{"compound": "(11-20)-oriented Hg1 Mg3 S2 Se2 surface", "space_group": "P3m1", "system": "6.2-Å-thick slab", "method": "r²SCAN", "mean distance to the nearest neighbour [Å]": 2.454, "distance between the film's outermost nuclei [Å]": 4.533, "shortest distance between two atoms [Å]": 2.352}
{"compound": "Al6 As3 P2 Sb1", "space_group": "Cm", "method": "PET-OMat-S+D3(BJ) (machine-learned potential)", "energy of formation [eV/atom]": -0.38}